Q: What does DFT-PBEsol give for Cd5HgS3Se3 in Cm?
A: The computed E_g is 0.43 eV.

Task: estimate the DFT-r2SCAN result for the Mn_V defect in V2PdAuS4 in P-3m1 (site fraction 1/8).
Answer: lattice parameter along the a axis 3.164 angstrom, c-axis lattice parameter 15.00 angstrom, average distance from the dopant site to its 6 nearest neighbors 2.296 angstrom and per-atom volume change ΔV/V_0 -0.792 %

Task: estimate the DFT-PBEsol result for ordered FrBr0.2Cl0.2I0.6 in Cm (remark: doubtful).
Answer: hole effective mass m_h* harmonically averaged over directions 1.575 m₀

Q: What does SOGGA give for Sn substituting for Co in Co2C in Pnnm (1 in 16)?
A: The DOS near E_F (about ±0.4 eV) is 0.845 states/eV per atom.